{"compound": "dissociative ionization of gaseous MoBr by electron impact to give Mo + Br⁺ + 2 e⁻", "method": "PBE0-D3(BJ)//ωB97X-D3(BJ)", "remark": "not checked against measurements; includes a large, rough spin-orbit shift", "thermodynamic threshold energy at 0 K [eV]": 14.95}
{"compound": "(Y, F) co-doped rutile TiO₂ with 2 Y replacing Ti and 2 F replacing O in 8 formula units", "system": "lowest-energy ordering found, stress-free lattice, symmetry P1, ideal rutile axes chosen so that a ≤ b, single domain, mechanically clamped response at 0 K", "method": "r²SCAN+rVV10 with PBEsol's Born charges and ε∞", "remark": "this method missed its lab check; the rutile cell is partly reconstructed; undoped rutile TiO2 comes out much too soft", "lowest eigenvalue of ε(0)": 14.4, "intermediate principal static dielectric constant": 35.6, "static relative permittivity ε_r (maximum principal value)": 63.6}
{"compound": "tetragonal germania", "system": "interstitial gallium (Gaᵢ) diffusion, path: the lowest for long-range travel along one line, charge +3", "method": "HSE06", "remark": "a rival form or path lies close; not checked against measurements", "migration volume (positive if pressure raises the barrier) [Å3]": -0.3, "slope of migration energy vs. tensile biaxial strain in the (001) plane [meV/%]": -92, "slope of the hopping barrier versus tensile strain for uniaxial loading along [100] [meV/%]": -25}
{"compound": "amorphous SiO₂ with 4.1 OH/nm²", "system": "band of the rock of CH3 bonded to N (mixed with the antisymmetric Si-O stretch of O bonded to two Si; the 3rd highest in wavenumber of 6 such; 6 modes per cell) at the reacting site after the step O-H* + SiMe2(NMe2)2 → O-SiMe(NMe2)2* + CH4, 1.5 nm² per periodic cell", "method": "rev-vdW-DF2", "remark": "not checked against measurements; one small patch, and a learned potential made the glass; the product may have lower forms", "integrated IR absorption intensity per cell, polarised along the surface normal [km/mol]": 46}
{"compound": "monoclinic HfO2", "space_group": "P21/c", "system": "Ni on Hf's site, charge +2, spin 1, about C1 symmetry, nucleus: O with 1 Ni at 2.01 Å and 3 Hf at 2.19 to 2.58 Å, 2.96 Å from the atom with the most spin", "method": "r²SCAN on HSE06 geometries", "remark": "a lower, rearranged state exists; in a test radical the isotropic part was over 25% off the all-electron value", "¹⁷O Fermi contact term [MHz]": -9.11, "anisotropic ¹⁷O hyperfine coupling constant b (A∥ = a + 2b) [MHz]": -7.34}
{"compound": "gas-phase dissociation AcOEt → OEt + CH3CO", "system": "parent molecule: ethyl acetate", "method": "B2GP-PLYP-D3(BJ)//ωB97X-D3(BJ)", "remark": "not checked against measurements; a structure keeps a stray imaginary mode", "energy required to break the bond at T = 0 K [eV]": 4.15}
{"compound": "a-InGaZnO₄ at a low density of 5.24 g/cm³", "system": "O atom (bonded to 1 In and 2 Ga; 2.88 Å from the defect) at interstitial H (charge -1; as a hydroxyl; nearest metals Ga at 2.4 Å, Zn at 2.8 Å, In at 2.9 Å, Ga at 3.0 Å and Ga at 3.2 Å)", "method": "r2SCAN", "remark": "not checked against measurements; a learned potential made the glass; it may ionize in a larger cell; metals trap two of the electrons, and in HSE06 such forms are almost never as stable as charge +1; includes a lasting rearrangement of the glass; without the cell's charged background, about 0.2 eV higher per unit of positive charge; with the core hole its sign may differ", "O 1s binding energy shift in the initial-state approximation, relative to the O mean in the pristine film [eV]": -0.03, "initial-state contribution to the O 1s binding energy shift, referenced to the same atom with no defect present [eV]": 0.07}
{"compound": "Rh", "space_group": "Fm-3m", "system": "Ag migration by the vacancy mechanism, on Rh's site, paired with a vacancy of Rh", "method": "r2SCAN", "q_Bader(Ag) at the transition state [e]": 0.07, "m_Ag at the TS [μB]": 0.0, "transition-state relaxation volume [Å3]": 1.3, "closest Ag-Rh contact in the saddle-point configuration [angstrom]": 2.68}
{"compound": "hydrogen at the Σ7 (0001) twist grain boundary in hexagonal close-packed ruthenium", "system": "1 solute atom per 1.33 nm²", "method": "PBEsol", "remark": "the same calculation in r2SCAN missed its lab check", "segregation energy from interstitial solution in bulk ruthenium to the energetically most favourable site (negative if bound) [eV]": -0.23}
{"compound": "(Ca, Ge)-codoped w-GaN with Ca on 8.33% and Ge on 8.33% of cation sites", "system": "σ = 0, single SQS configuration, Ga₄₀Ca₄Ge₄N₄₈", "method": "LDA", "remark": "not checked against measurements", "static k value perpendicular to the c-axis at fixed strain": 10.29, "κ_33 (static, fixed strain)": 11.34}
{"compound": "HfCl4 adsorbed on hydroxylated α-Al2O3(0001), with 15.3 bridging OH per nm²", "system": "coverage 0.73 per nm², intact", "method": "r²SCAN+rVV10", "net QTAIM charge of the adsorbate [e]": -0.15, "adsorbate-induced shift of the vacuum level [eV]": 2.00}
{"compound": "H loss from cyclo[CH₂CHCHCHCHCHCHCH]* to the surface, giving cyclo[CHCHCHCHCHCHCHCH]* + H*, on Cu(111)", "method": "RPBE//rev-vdW-DF2", "remark": "not checked against measurements", "reaction energy at infinite separation of the adsorbed species [eV]": -0.03}
{"compound": "first transition state in the aqueous cleavage of the Ga-O bond of Ga(OH)2(H2O)-OSn(OH)3 (a cluster model of an oxide of In, Ga, Zn or Sn, such as IGZO or ITO) by F⁻", "system": "3 further explicit waters, etchant at 1 mol/L, a path on which the metal first binds the new group; at this point: Ga-F forms and H transfer", "method": "ωB97M-V/SMD//B3LYP-D4", "bond order (Wiberg) of the Ga–O linkage to the departing fragment": 0.45, "intrinsic atomic orbital (IAO) charge on the Ga center [e]": 1.33, "IAO atomic charge on the departing O atom [e]": -0.84, "bond order (Wiberg) of the nascent Ga–F bond": 0.15}
{"compound": "β-Si3N4(0001) with 6.0 NH2 and 6.0 NH per nm²", "system": "etch step (*N)SiF3 + NH3(g) → *NH + SiF3(NH2)(g) (NH3 breaking the last Si-N back bond; once the site has reacted with 2 HF), 1.50 nm² cell", "method": "rev-vdW-DF2//r²SCAN+rVV10", "remark": "not checked against measurements; the by-product is still bonded", "reaction energy with products still adsorbed, relative to the separated reactants [eV]": -0.27, "product desorption energy [eV]": 0.37}
{"compound": "bond-breaking step CO₂* → CO* + O* on oxygen-precovered iridium (111), 9.7 O nm⁻²", "system": "slab cell with a surface area of 1.03 nm²", "method": "harmonic transition-state theory on RPBE//rev-vdW-DF2", "remark": "the layer rearranges into a higher form than its reference, and a lower one may exist; the search may have missed a lower arrangement of the layer", "log10 of the reverse rate constant in s⁻¹ at 300 °C, per site at unit coverages": 6.0, "log₁₀ of the reaction probability per gas-surface collision at 300 °C, without blocking by the layer": -25.7}
{"compound": "cubic cobalt disilicide (CoSi₂)", "space_group": "Fm-3m", "system": "unsupported (100) film with a thickness of 1.24 nm, made, atomic layers: 9, termination: Si on both faces", "method": "r2SCAN", "remark": "not checked against measurements", "formation energy per atom relative to the bulk compound at 0 K (chemical potential of excess atoms taken from silicon in the diamond structure) [eV/atom]": 0.249, "excess energy per unit nominal surface area at 0 K with diamond-structure silicon as the reference for surplus atoms [J m-2]": 1.98}
{"compound": "gas-phase reaction MoF4Cl → MoF4 + Cl", "method": "ωB97M(2)//PBE0-D3(BJ)", "BDE_298 [kJ mol⁻¹]": 265.6}
{"compound": "electron attachment to an isolated Ti(SiH₃)Cl₃ molecule with dissociation into neutral TiCl₃ and the SiH₃⁻ anion", "method": "r²SCAN-D4//ωB97X-D3(BJ)", "remark": "not checked against measurements", "thermodynamic threshold energy at 0 K [eV]": 0.45}
{"compound": "V_O+H complex in a-InZnO with In:Zn = 2:1", "system": "q = 0, H–Zn = 1.61 and 1.66 Å, nearest O at 2.54 Å from H", "method": "r2SCAN", "remark": "a learned potential made the glass", "Bader charge on H [e]": -0.43}
{"compound": "bare Mo(110)", "system": "C atom (bonded to 3 F and C; C-F 1.33 to 1.38 Å, C-C 1.50 Å) of intact adsorbed hexafluoroacetylacetone (enol), coverage 0.89 per nm²", "method": "r²SCAN ΔSCF on r²SCAN+rVV10 geometries", "remark": "not checked against measurements", "core-level C 1s binding-energy shift (relative to C bonded to 3 F and C in gaseous Hhfac, 1.34, 1.34, 1.34 and 1.52 Å from its heavy neighbours, after adding the adsorbate-free surface's work function) [eV]": -2.53, "initial-state part of the C 1s shift (relative to C bonded to 3 F and C in gaseous Hhfac, 1.34, 1.34, 1.34 and 1.52 Å from its heavy neighbours, after adding the adsorbate-free surface's work function) [eV]": 0.00, "final-state (screening) part of the C 1s shift (relative to C bonded to 3 F and C in gaseous Hhfac, 1.34, 1.34, 1.34 and 1.52 Å from its heavy neighbours, after adding the adsorbate-free surface's work function) [eV]": -2.53}
{"compound": "formation of OH* and C* from COH* on the Mo/N-terminated (001) facet of β-phase Mo₂N", "method": "rev-vdW-DF2", "remark": "this method missed its lab check", "forward barrier E_a,fwd, referenced to the adsorbed reactant [eV]": 0.07}
{"compound": "amorphous indium-gallium oxide (1:2 In:Ga)", "system": "O atom (of a hydroxyl; neighbours In at 2.17 Å (which has 5 O), In at 2.23 Å (6 O); H at 0.991 Å; 0.99 Å from the defect) at interstitial H (charge -1; as a hydroxyl; nearest metals In at 2.6 Å, In at 2.8 Å, Ga at 2.9 Å, Ga at 3.0 Å and Ga at 3.4 Å)", "method": "HSE06 on r²SCAN geometries", "remark": "such values missed their lab check; a learned potential made the glass; metals trap two of the electrons, and in HSE06 such forms are almost never as stable as charge +1", "¹⁷O quadrupolar coupling constant C_Q [MHz]": 5.32, "quadrupolar asymmetry": 0.70}
{"compound": "ordinary near-interface As–As bond in Al₂O₃/In₀.₅Ga₀.₅As(001) (As-terminated substrate)", "system": "1.2 Å into the In0.5Ga0.5As from interface 1, the upper As-terminated (001) face of In0.5Ga0.5As against Al2O3, total charge +1, reaction: among the atoms of As-H-As, a step that breaks As-As and As-H and forms As-As, O-H and Al-O", "method": "r2SCAN", "remark": "one path at one site in one model; a more direct path may be much lower; more than one step, with one saddle converged; the products have a lower arrangement; not checked against measurements", "reverse activation energy [eV]": 0.25}
{"compound": "bare W(110)", "system": "reaction Mo(PhEt)2 → C16H19Mo* + H* (by C-H scission; Mo(PhEt)2 = bis(ethylbenzene)molybdenum), 1.13 nm² cell", "method": "r²SCAN+rVV10", "remark": "this method missed its lab check on barriers; a structure isn't fully relaxed; crowded by its periodic images", "ΔE_TS (vs. separated reactants) [eV]": -3.90}